DFT results

cubic MoMnFeAl in F-43m by r2SCAN -> elastic stiffness c44 143.9 GPa, Poisson's ratio from the Hill-averaged bulk and shear moduli 0.259, isotropic aggregate V<sub>P</sub> 7.445 km s⁻¹, transverse acoustic velocity v<sub>T</sub> in polycrystalline form 4.247 km s⁻¹, Debye characteristic temperature from elastic data 607.1 K
K3AlF6 in I4/m by HSE06+BSE -> binding energy E<sub>b</sub> of the lowest-energy direct exciton 1.773 eV, refractive index at 589 nm including excitonic effects 1.439 [experimental value: K3AlF6 (I41/a): refractive index 1.377 (at 589 nm)]
orthorhombic Ta<sub>4</sub>RhCu<sub>3</sub>Al<sub>4</sub> in Amm2, at 10 GPa by PBEsol -> calculated band gap 0.0 eV
orthorhombic Pd<sub>5</sub>ZnAl<sub>2</sub> in Cmmm by PET-OMat-S (machine-learned potential) -> frequency of the lowest Γ-point optical mode (negative values denote imaginary frequencies) 39.84 cm⁻¹
HfTi2SiO8 in Pmmn by PBEsol -> average volume per atom 10 Å^3/atom
monoclinic Ga<sub>2</sub>B<sub>3</sub>N<sub>5</sub> in Cm by HSE06 -> lattice parameter along the a axis 9.160 Å, b 2.767 Å, cell parameter along the c axis 6.929 Å, crystallographic density D<sub>x</sub> 5.171 g/cm³, average nearest-neighbor distance 1.634 Å, conventional unit cell angle β 117.8 degrees
trigonal Ni<sub>2</sub>Ag<sub>2</sub>In<sub>5</sub>Bi in P3m1, -3% biaxial strain in the (0001) plane by BEEF-vdW (remark: doubtful) -> density of states within about 0.2 eV of the Fermi energy 0.462 states/eV per atom
trigonal Ga<sub>3</sub>Se<sub>2</sub>S in P3m1, at 3 GPa by rev-vdW-DF2 -> shear modulus (VRH average) 28.90 GPa, aggregate Young's modulus Y (VRH) 73.25 GPa, elastic stiffness c11 115.0 GPa, elastic stiffness c12 36.24 GPa, elastic stiffness c13 26.83 GPa
tetragonal CrPt<sub>5</sub>P in P4/mmm, spins ferromagnetic by r2SCAN -> density of states within about 0.4 eV of the Fermi energy 0.671 states/eV per atom, degree of spin polarisation around E<sub>F</sub> 63.88 %, maximum site-projected spin moment 3.446 μ_B
tetragonal PuGa in P4/mmm by PBEsol (remark: not the ground state) -> net magnetization 2.6 μ_B/atom
orthorhombic MgCrMn<sub>2</sub>B<sub>4</sub> in Pmmm by rev-vdW-DF2 -> average volume per atom 9 Å^3/atom
tetragonal Ba<sub>3</sub>Bi<sub>2</sub>O<sub>7</sub> in I4/mmm by r2SCAN -> average volume per atom 18 Å^3/atom
tetragonal LaZn<sub>3</sub>Al in I4mm, +0.8% uniaxial strain along [110] by PET-OMat-S (machine-learned potential) -> strain-induced change in total energy 0.309 meV/atom, uniaxial tensile stress (negative in compression) 0.601 GPa
tetragonal CoCuIn in I4mm, at 8 GPa by PBEsol -> average volume per atom 13 Å^3/atom
rhombohedral SrMg<sub>2</sub>Bi<sub>2</sub>O<sub>8</sub> in R-3 by B1WC -> calculated minimum vertical band gap 2.357 eV
hexagonal delafossite ScCuO<sub>2</sub>, +0.75% uniaxial strain along [0001] by r2SCAN (remark: doubtful) -> hole conductivity effective mass (directional harmonic mean) 1.891 m0
orthorhombic perovskite SrMoO<sub>3</sub> in Imma by HSE06 -> average volume per atom 12 Å^3/atom
Ga2CO in R-3m by MACE-MPA-0 (machine-learned potential) -> formation enthalpy -0.4 eV per atom
orthorhombic CBrN in Pmmn by HLE17 -> m<sub>e</sub>* 1.08 m0
cubic LiZrRhGe in F-43m by LDA -> formation enthalpy -0.8 eV per atom
moganite (SiO<sub>2</sub>), -0.8% biaxial strain in the (010) plane by MACE-MPA-0 (machine-learned potential) -> strain-induced change in total energy 0.458 meV/atom, average in-plane stress (tensile positive) -0.668 GPa
cubic RhAg<sub>7</sub> in Fm-3m by PBEsol+DMFT -> maximum dynamically screened moment of a d shell in the paramagnetic state 0.117 μ_B, maximum short-time (τ = 0) d-shell moment 1.143 μ_B, quasiparticle mass renormalization 1.126
Zr2O in P-3m1 by PET-OMAD-S (machine-learned potential) -> K<sub>0</sub> 160 GPa
cubic MgPd<sub>2</sub>Zn in Fm-3m by HSEsol -> average volume per atom 14 Å^3/atom
MgSn5Se6 in C2/m, +1.8% shear strain between [100] and [010] by PBEsol -> strain-induced change in total energy 0.788 meV/atom, shearing stress 0.549 GPa
monoclinic SrFeAl<sub>2</sub> in P2<sub>1</sub>/m by PBEsol -> calculated band gap 0.0 eV
orthorhombic PbSiC<sub>2</sub> in Pmm2, at 1.5 GPa by r2SCAN+rVV10 -> calculated band gap 0.0 eV
rhombohedral Zr<sub>5</sub>W<sub>2</sub> in R-3m by PET-MAD-S 1.6 (machine-learned potential) (remark: without LO-TO splitting) -> highest-frequency Γ mode without LO–TO splitting 186 cm⁻¹
ecandrewsite (ZnTiO<sub>3</sub>), +1% uniaxial strain along [0001], other dimensions held by HSE06 -> calculated minimum vertical band gap 4.843 eV, hole conductivity effective mass (directional harmonic mean) 1.352 m0, strain-induced change in total energy 0.607 meV/atom, uniaxial tensile stress (negative in compression) 2.662 GPa [experimental value: unstrained ZnTiO3 (R-3): band gap 3.1 eV]
orthorhombic TiAlS<sub>3</sub> in Pnma by SevenNet-0 (machine-learned potential) -> average volume per atom 17 Å^3/atom
SiS2 in C2221 by HSE06 -> calculated band gap 3.7 eV
tetragonal Fe<sub>2</sub>Ru<sub>9</sub>Cu in P4/mmm, +1.5% biaxial strain in the (001) plane, other dimensions held by MACE-MPA-0 (machine-learned potential) -> strain-induced change in total energy 10.22 meV/atom, average in-plane stress (tensile positive) 7.832 GPa